DFT results

FeNiPt [Cmmm]; r2SCAN; magnetic moment 1.49 μB per atom
Hf2NbCo3 [R-3m]; r2SCAN; largest atomic moment 0.97 μB; magnetisation 0.00 T; size of the spin polarisation at Fermi level 0.00 %; lead of parallel spins over the best other order -10 meV per magnetic atom
Mg19Sb13 [P2/m]; r²SCAN+rVV10; density 3.14 g/cm³; energy above competing phases 112 meV/atom; cohesive energy 2.59 eV/atom
Ba13Au14Bi14 [P-3], (10-11) surface; r2SCAN; work function 3.77 eV
CsSc2S3 [P-3m1], (10-10) surface; LDA; work function 3.83 eV
CuTcO4 [P63mc], (10-13) face; r²SCAN+U+rVV10 (remark: perhaps lowered by a distortion); surface energy 0.43 J/m²
NbRh3Pd2 [R3m]; r2SCAN; formation energy -0.37 eV per atom
Ta3Co4Be7B [Fm-3m]; r2SCAN; magnetic moment 0.00 μB per atom
LaBN2 [P-1]; r2SCAN; shear modulus 60 GPa; Young's modulus 156 GPa
nickel metavanadate [P-1]; r2SCAN; magnetic moment 0.00 μB per atom
HgCdF4 [P4/mmm]; r²SCAN+rVV10; formation energy -2.09 eV per atom
CuAsSe2 [Pca21]; r²SCAN+rVV10; magnetic moment 0.00 μB per atom
Ni8In4MoTe8 [P63/mmc]; r²SCAN+rVV10; density 8.04 g/cm³; energy above competing phases 35 meV/atom; cohesive energy 3.84 eV/atom; states at Fermi level 0.59 per eV per atom
Na2Zn11S12 [P-4m2], face: (1 0 0); r²SCAN+rVV10; surface energy of the lowest termination of (100) 0.70 J/m²
KNa2NbS4 [P-421c]; HSE06; calculated band gap 2.93 eV
NdYB2N4 [R32]; r2SCAN (remark: 4f moments left out); magnetic moment 0.00 μB per atom
KSiTe [Fm-3]; HSE06; calculated band gap 1.23 eV
Na2Pd3P [P4332]; RPBE; adsorption energy of H by RPBE -0.91 eV
Mo3C2 [Pnma]; r2SCAN; shear modulus 147 GPa; Young's modulus 384 GPa
Mg2Zr5O12 [P1]; r2SCAN; volume 11.6 Å³ per atom
TlScO2 [R-3m]; r²SCAN+rVV10; density 8.11 g/cm³; energy above competing phases 91 meV/atom; cohesive energy 5.68 eV/atom
Cs3KAu2Br2 [P4/mmm]; an optimally tuned hybrid (PBE-based, with a spin-orbit correction); calculated excess of the least direct gap over the band gap, by the optimally tuned hybrid 0.92 eV
SnCl4·3H2O [P21/c]; HSE06; calculated least direct gap 4.87 eV; calculated band gap with spin-orbit coupling 4.86 eV
CaCd3(OH)S3Cl [Pmc21]; HSE06+D3; magnetic moment 0.00 μB per atom
cadmium telluride [P6422]; r²SCAN+rVV10; binding energy of a hydrogen-like donor 3.2 meV; orbital radius of a hydrogen-like donor 125.4 Å; static permittivity that screens a point charge 17.8
double perovskite La2MgHfO6; HSE06; magnetic moment 0.00 μB per atom
Mg6B14O25(PO4)Cl [F23]; r2SCAN; density 2.99 g/cm³; cohesive energy 6.30 eV/atom
MnScHf2N4 [P4/mmm], neutral Vac_N defect, N-rich; r2SCAN; formation energy 3.26 eV
Ca2Gd3Si3O13 [P63/m]; r2SCAN (remark: the magnetic order is undecided); largest atomic moment 6.86 μB; magnetisation 0.35 T; lead of parallel spins over the best other order -7 meV per magnetic atom
HfTe3O8 [Ia-3]; r2SCAN; electronic permittivity 4.25; lowest optical vibration at Γ -60 cm⁻¹; highest vibration at Γ, with the longitudinal shift 886 cm⁻¹
moissanite-6H (silicon carbide), (11-20) face; HSE06, as a correction to r²SCAN+rVV10; ionisation energy by HSE06 6.49 eV; electron affinity by HSE06 3.57 eV; vs measured: SiC (6H, P63mc): electron affinity 3.8 eV; SiC (phase not stated): ionisation energy 6.5 eV (approximate value)
TiTa2Fe2CoAs3 [Imm2]; r2SCAN; volume 14.9 Å³ per atom